crystal & symmetry & functional & volume [Å³ per atom] \\
\hline
Ag6NiBr12 & R-3 & r2SCAN+U+rVV10 & 26.1 \\
Ba₂CoF₆ & C2/m & r2SCAN+U & 15.6 \\
Sc₅In₂Si₂ & Cmce & DFT-r2SCAN & 21.3 \\
Sc₂Fe₃Al & P6₃/mmc & DFT-r2SCAN & 15.3 \\